DFT results

Zn₂Ni₉Fe (space group P4/mmm), (001)-plane biaxial strain: -3% by r²SCAN -> net magnetization 0.64 μB/atom
FeCN₂ (space group P6̄m2) by GGA-PBEsol -> net magnetization 0.00 μB/atom
AlAgRhTi (space group I4̄m2) by r2SCAN-L -> formation energy -0.32 eV per atom
C8H12N4 (space group P-1), +2.4% uniaxial strain along [001], other dimensions held by HSE06+D3 (remark: doubtful) -> reciprocal of the direction-averaged inverse hole effective mass 8.788 m₀
NiCaO₂ (space group P4/mmm) by rMS-RPBEl -> atomic volume 11.8 A^3/atom
Ca2AgBiTe4 (space group P2/m) by HSE -> theoretical smallest valence-to-conduction band gap at the same k-point 1.119 eV
SnSi4Ge5 (space group Imm2), +4.5% shear strain between [100] and [001] by r²SCAN -> energy relative to the unstrained structure 9.757 meV per atom, stress in shear 3.047 GPa
In₈CoLa₂ (space group P4/mmm) by r²SCAN -> DOS within ~0.4 eV of E_F 0.448 states/eV per atom
CrNb₂N₃ (space group I4/mmm) by PET-OMat-S (machine-learned potential) (remark: without LO-TO splitting) -> highest-frequency Γ mode without LO–TO splitting 548 cm-1
Sn₃Hf₂S₄Se₆ (space group P3m1), (0001)-plane biaxial strain: -0.75% by r2SCAN+D3(BJ) -> reciprocal of the direction-averaged inverse hole effective mass 0.292 m₀, energy relative to the unstrained structure 1.408 meV per atom, average in-plane normal stress (+ tensile, − compressive) -1.175 GPa
B₆P₃AsSb₂ (space group P3m1) by GGA-PBEsol -> formation energy 0.04 eV per atom
In₂CuCe (space group Cmcm) by GGA-PBEsol -> spin polarization near E_F 81.12 %, maximum local spin moment 0.699 μB